First-principles data

| crystal | case | theory | remark | result |
|---|---|---|---|---|
| bixbyite Y2O3 | interstitial ruthenium atom | DD-RSH-CAM | a lower state may be missing; less sure for a partly filled d or f shell; a charge may not be stable; the carriers may be the host's own; the host's gap may be too wide; this method missed its lab check | transition level above valence band (+5/+4) 0.96 eV; transition level below conduction band (+5/+4) 6.12 eV |
| gas-phase dissociative ionization e⁻ + CdMe → Cd⁺ + CH3 + 2 e⁻ | - | B2GP-PLYP-D3(BJ)//ωB97X-D3(BJ) | not checked against measurements | thermochemical threshold energy at 0 K 9.20 eV |
| amorphous In-Ga-Zn oxide (In:Ga:Zn = 1:1:2) | Zn atom (neighbours O at 1.87, 1.89 and 1.90 Å; nearest metal Zn at 2.70 Å; 2.41 Å from the defect) at an O vacancy (charge +2; the missing O was bonded to 1 In, 1 Ga and 2 Zn; nearest metals Zn at 2.4 Å, In at 2.4 Å, Zn at 2.6 Å, Ga at 2.8 Å and Ga at 3.6 Å) | HSE06 ΔSCF on r²SCAN geometries | not checked against measurements; a learned potential made the glass; includes a lasting rearrangement of the glass; without the cell's charged background, about 0.2 eV higher per unit of positive charge | core-level Zn 2p binding-energy shift (relative to its element's mean in the defect-free film) 1.00 eV |
| SiH2Cl_ads → SiH2_ads + Cl_ads on silicon-terminated NiSi2(111) | - | rev-vdW-DF2 | this method missed its lab check | activation barrier from the adsorbed reactant 0.62 eV |